Task: estimate the r2SCAN result for Sc4AsSe3 (Cmmm) (+3% biaxial strain in the (001) plane, other dimensions held).
Answer: ⟨dNN⟩ 2.736 angstrom, shortest Se–neighbor distance in the first coordination shell 2.779 angstrom and longest Se bond length in the first coordination shell 2.945 angstrom

Q: What does r2SCAN give for Y2ZnSi (Amm2) (on the lattice of Y2ZnAl)?
A: The ⟨dNN⟩ is 2.889 angstrom and the average Si-site bond length (2 nearest neighbors) is 2.753 angstrom.

Q: What does r2SCAN give for D03 GaFe3 (sheared by +6.75% between the [001] and [110] axes)?
A: The ⟨dNN⟩ is 2.426 angstrom, the shortest Fe–neighbor distance in the first coordination shell is 2.424 angstrom and the longest Fe bond length in the first coordination shell is 2.596 angstrom.

Q: What does HSE06+D3 give for α-CF4 (C2/c) (at 1 GPa)?
A: The ⟨dNN⟩ is 1.324 angstrom, the shortest F–neighbor distance in the first coordination shell is 1.324 angstrom and the longest F bond length in the first coordination shell is 1.325 angstrom.

Q: What does r2SCAN give for NiMo (Pmma, no. 51) (sheared by +6.75% between the [001] and [100] axes)?
A: The ⟨dNN⟩ is 2.528 angstrom, the shortest Ni–neighbor distance in the first coordination shell is 2.477 angstrom and the longest Ni bond length in the first coordination shell is 2.735 angstrom.

Q: What does HSE06 give for ordered Cd0.25Hg0.25Zn0.5S (P-42m, no. 111) (sheared by +3.6% between the [110] and [001] axes)?
A: The ⟨dNN⟩ is 2.405 angstrom, the shortest S–neighbor distance in the first coordination shell is 2.358 angstrom and the longest S bond length in the first coordination shell is 2.549 angstrom.

Q: What does r2SCAN give for Sc2SnSe4 (Fd-3m) (on the lattice of Sc2GeSe4)?
A: The ⟨dNN⟩ is 2.686 angstrom and the average Sn-site bond length (4 nearest neighbors) is 2.715 angstrom.

Q: What does r2SCAN give for MgTe (F-43m) (+1.6% biaxial strain in the (001) plane, other dimensions held)?
A: The ⟨dNN⟩ is 2.827 angstrom, the shortest Te–neighbor distance in the first coordination shell is 2.827 angstrom and the longest Te bond length in the first coordination shell is 2.827 angstrom.